- aqueous [Ru(NH3)4(H2O)2]³⁺, octahedral, doublet: B3LYP-D4/C-PCM with 12 explicit outer waters avg. d(Ru–NH3) 2.103 Å, average Ru–OH₂ bond length 2.060 Å, number of hydrogen bonds donated to outer-sphere water molecules 10, hydrogen-bond number N_HB (donor: outer waters, acceptor: solute) 0.00